With PBEsol, we obtain for the (11-20) face of HfVN2 (space group No. 187) (film 4.4 angstroms in thickness) a mean distance to the nearest neighbour of 1.932 Å, a distance between the film's outermost nuclei of 2.968 Å and a shortest distance between two atoms of 1.852 Å.